At the DFT-HSE06 level, the V_Si-H_i complex in 4H-SiC (at the h site of Si, total magnetic moment 2 μ_B for q = -1 and 1 μ_B for q = -2, metastable configuration for q = -2) (remark: the spin is unsure; such values missed their lab check) shows a relaxation energy in charge state -1, from the equilibrium geometry of charge state -2 of 0.34 eV, a Huang–Rhys factor on the q = -1 potential energy surface, starting from the q = -2 structure of 5.7, an effective phonon energy ħΩ in charge state -1, along the -1/-2 configuration coordinate of 52 meV, a relaxation energy in charge state -2, from the equilibrium geometry of charge state -1 of 0.38 eV, a Huang–Rhys factor on the q = -2 potential energy surface, starting from the q = -1 structure of 5.6 and an effective phonon energy ħΩ in charge state -2, along the -1/-2 configuration coordinate of 61 meV. According to DFT-HSE06, a Zr_C center in diamond (C) (N↑ − N↓ equivalent to 0 μB at q = 0 and 1 μB at q = -1) (remark: such values missed their lab check) has a relaxation energy in charge state 0, from the equilibrium geometry of charge state -1 of 0.15 eV, a Huang–Rhys factor on the q = 0 potential energy surface, starting from the q = -1 structure of 5.5, an effective phonon energy ħΩ in charge state 0, along the 0/-1 configuration coordinate of 28 meV, a relaxation energy in charge state -1, from the equilibrium geometry of charge state 0 of 0.62 eV, a Huang–Rhys factor on the q = -1 potential energy surface, starting from the q = 0 structure of 28 and an effective phonon energy ħΩ in charge state -1, along the 0/-1 configuration coordinate of 23 meV. According to DD-r2SCAN, a Ni_i center in baddeleyite-type HfO2 (N↑ − N↓ equivalent to 0 μB at q = +2 and 1 μB at q = +1) (remark: a lower electronic state was found; such values missed their lab check) has a relaxation energy in charge state +2, from the equilibrium geometry of charge state +1 of 1.39 eV, a Huang–Rhys factor on the q = +2 potential energy surface, starting from the q = +1 structure of 26, an effective phonon energy ħΩ in charge state +2, along the +2/+1 configuration coordinate of 48 meV, a relaxation energy in charge state +1, from the equilibrium geometry of charge state +2 of 1.40 eV, a Huang–Rhys factor on the q = +1 potential energy surface, starting from the q = +2 structure of 29 and an effective phonon energy ħΩ in charge state +1, along the +2/+1 configuration coordinate of 43 meV. At the DFT-HSE06 level, the V_Ga-F_i complex in hexagonal GaN (N↑ − N↓ equivalent to 2 μB at q = 0 and 1 μB at q = -1) (remark: the same atoms are lower as another defect; the spin is unsure; such values missed their lab check) shows a relaxation energy in charge state 0, from the equilibrium geometry of charge state -1 of 0.52 eV, a Huang–Rhys factor on the q = 0 potential energy surface, starting from the q = -1 structure of 13, an effective phonon energy ħΩ in charge state 0, along the 0/-1 configuration coordinate of 32 meV, a relaxation energy in charge state -1, from the equilibrium geometry of charge state 0 of 0.59 eV, a Huang–Rhys factor on the q = -1 potential energy surface, starting from the q = 0 structure of 14 and an effective phonon energy ħΩ in charge state -1, along the 0/-1 configuration coordinate of 35 meV. At the DFT-r2SCAN level, a S_Zn center in zinc blende ZnS (space group F-43m, cubic) (N↑ − N↓ equivalent to 0 μB at q = 0 and 1 μB at q = -1) (remark: a lower electronic state was found; such values missed their lab check) shows a relaxation energy in charge state 0, from the equilibrium geometry of charge state -1 of 0.81 eV and a relaxation energy in charge state -1, from the equilibrium geometry of charge state 0 of 1.28 eV. At the HISS level, an O_Si center in diamond cubic Si (space group Fd-3m, cubic) (N↑ − N↓ equivalent to 1 μB at q = +1 and 0 μB at q = 0) (remark: it has rearranged away from the named sites; a lower electronic state was found; from an extrapolated curve; such values missed their lab check) shows a relaxation energy in charge state +1, from the equilibrium geometry of charge state 0 of 0.79 eV. According to HISS, interstitial H in CaF2 (space group Fm-3m) (net spin 1 μB at charge 0 and 0 μB at charge -1) (remark: one charge is never the lowest (negative U); such values missed their lab check) has a relaxation energy in charge state 0, from the equilibrium geometry of charge state -1 of 2.21 eV, a Huang–Rhys factor on the q = 0 potential energy surface, starting from the q = -1 structure of 49, an effective phonon energy ħΩ in charge state 0, along the 0/-1 configuration coordinate of 42 meV, a relaxation energy in charge state -1, from the equilibrium geometry of charge state 0 of 2.18 eV, a Huang–Rhys factor on the q = -1 potential energy surface, starting from the q = 0 structure of 48 and an effective phonon energy ħΩ in charge state -1, along the 0/-1 configuration coordinate of 42 meV. At the DFT-HSE06 level, a N_O center in monoclinic ZrO2 (at the O site with 3 Zr neighbors (average distance 2.09 Å), spin moment 1 μB in the +2 charge state and 0 μB in the +1 charge state, with the +1 charge state in a metastable structure) (remark: it has rearranged away from the named sites; one charge is never the lowest (negative U); such values missed their lab check) shows a relaxation energy in charge state +2, from the equilibrium geometry of charge state +1 of 1.74 eV, a Huang–Rhys factor on the q = +2 potential energy surface, starting from the q = +1 structure of 59, an effective phonon energy ħΩ in charge state +2, along the +2/+1 configuration coordinate of 26 meV, a relaxation energy in charge state +1, from the equilibrium geometry of charge state +2 of 1.28 eV, a Huang–Rhys factor on the q = +1 potential energy surface, starting from the q = +2 structure of 37 and an effective phonon energy ħΩ in charge state +1, along the +2/+1 configuration coordinate of 30 meV. At the HISS level, an As_Se center in sphalerite ZnSe (N↑ − N↓ equivalent to 0 μB at q = +1 and 1 μB at q = 0) (remark: a lower electronic state was found; such values missed their lab check) shows a relaxation energy in charge state +1, from the equilibrium geometry of charge state 0 of 0.66 eV and a relaxation energy in charge state 0, from the equilibrium geometry of charge state +1 of 2.50 eV. At the HISS level, a C_O center in MgO (space group Fm-3m, cubic) (N↑ − N↓ equivalent to 0 μB at q = +6 and 1 μB at q = +5) (remark: it has rearranged away from the named sites; one charge is never the lowest (negative U); an unsure charge correction; such values missed their lab check) shows a relaxation energy in charge state +6, from the equilibrium geometry of charge state +5 of 2.55 eV, a Huang–Rhys factor on the q = +6 potential energy surface, starting from the q = +5 structure of 36, an effective phonon energy ħΩ in charge state +6, along the +6/+5 configuration coordinate of 68 meV, a relaxation energy in charge state +5, from the equilibrium geometry of charge state +6 of 2.35 eV, a Huang–Rhys factor on the q = +5 potential energy surface, starting from the q = +6 structure of 30 and an effective phonon energy ħΩ in charge state +5, along the +6/+5 configuration coordinate of 75 meV. At the HISS level, the Sn_Ga-V_O complex in β-Ga2O3 (space group C2/m, monoclinic) (mean bond lengths 1.84 Å to the 4 O neighbours of the Ga site and 1.91 Å to the 3 Ga neighbours of the O site, net magnetization 1 μB at charge +2 and 0 μB at charge +1, metastable configuration of charge +2) (remark: one charge is never the lowest (negative U); the pair isn't bound at some charges; such values missed their lab check) shows a relaxation energy in charge state +2, from the equilibrium geometry of charge state +1 of 1.09 eV, a Huang–Rhys factor on the q = +2 potential energy surface, starting from the q = +1 structure of 37, an effective phonon energy ħΩ in charge state +2, along the +2/+1 configuration coordinate of 23 meV, a relaxation energy in charge state +1, from the equilibrium geometry of charge state +2 of 1.18 eV, a Huang–Rhys factor on the q = +1 potential energy surface, starting from the q = +2 structure of 38 and an effective phonon energy ħΩ in charge state +1, along the +2/+1 configuration coordinate of 26 meV. According to HISS, the B_Si-Si_N complex in β-Si3N4 (space group P63/m, hexagonal) (at the N site with 3 Si neighbors (average distance 1.73 Å), spin moment 1 μB in the +1 charge state and 0 μB in the 0 charge state) (remark: the same atoms are lower as another defect; such values missed their lab check) has a relaxation energy in charge state +1, from the equilibrium geometry of charge state 0 of 1.06 eV, a Huang–Rhys factor on the q = +1 potential energy surface, starting from the q = 0 structure of 13, an effective phonon energy ħΩ in charge state +1, along the +1/0 configuration coordinate of 72 meV, a relaxation energy in charge state 0, from the equilibrium geometry of charge state +1 of 1.21 eV, a Huang–Rhys factor on the q = 0 potential energy surface, starting from the q = +1 structure of 13 and an effective phonon energy ħΩ in charge state 0, along the +1/0 configuration coordinate of 89 meV. At the DD-r2SCAN level, a C_La center in A-type La2O3 (total magnetic moment 1 μB for q = -2 and 2 μB for q = -3, metastable configuration at q = -3) (remark: it has rearranged away from the named sites; one charge is never the lowest (negative U); the same atoms are lower as another defect; from an extrapolated curve; such values missed their lab check) shows a relaxation energy in charge state -3, from the equilibrium geometry of charge state -2 of 1.00 eV. At the DFT-r2SCAN level, a Re_Mo center in 2H-MoS2 (space group P63/mmc, hexagonal) (N↑ − N↓ equivalent to 0 μB at q = +1 and 1 μB at q = 0) (remark: from an extrapolated curve; such values missed their lab check) shows a relaxation energy in charge state 0, from the equilibrium geometry of charge state +1 of 0.10 eV and a Huang–Rhys factor on the q = 0 potential energy surface, starting from the q = +1 structure of 5.7. At the DFT-HSE06 level, Hf on In's site next to W on In's site in InGaZnO4 (space group P2/m) (with its cations ordered, on the In site with 6 O neighbours at a mean 2.19 Å and the In site with 6 O neighbours at a mean 2.19 Å, net spin 1 μB at charge +3 and 2 μB at charge +2, in a metastable form at charge +2) (remark: the pair isn't bound at some charges; from an extrapolated curve; such values missed their lab check) shows a relaxation energy in charge state +2, from the equilibrium geometry of charge state +3 of 1.05 eV and a Huang–Rhys factor on the q = +2 potential energy surface, starting from the q = +3 structure of 38. According to DFT-HSE06, a Pt_Al center in wurtzite AlN (N↑ − N↓ equivalent to 3 μB at q = 0 and 2 μB at q = -1) (remark: such values missed their lab check) has a relaxation energy in charge state 0, from the equilibrium geometry of charge state -1 of 0.62 eV, a Huang–Rhys factor on the q = 0 potential energy surface, starting from the q = -1 structure of 17, an effective phonon energy ħΩ in charge state 0, along the 0/-1 configuration coordinate of 28 meV, a relaxation energy in charge state -1, from the equilibrium geometry of charge state 0 of 0.61 eV, a Huang–Rhys factor on the q = -1 potential energy surface, starting from the q = 0 structure of 16 and an effective phonon energy ħΩ in charge state -1, along the 0/-1 configuration coordinate of 28 meV.